Calculated properties

cesium gold selenide CsAuSe3 (space group C2/c), (100) facet, 9.1 Å thick film | r2SCAN meta-GGA | surface formation energy: 0.18 J/m²
Ti5WGe2Si2 (010) (space group Cmmm), 8.7 Å thick film | PET-OMat-S (machine-learned potential) | surface formation energy: 1.17 J/m²